1. ordered Cs0.5Rb0.5LaSi4 (space group No. 5): LDA density of states within about 0.4 eV of the Fermi level 0.318 states/eV per atom, energy of mixing from CsLaSi4 and RbLaSi4 in the C2221 structure 2.915 meV/atom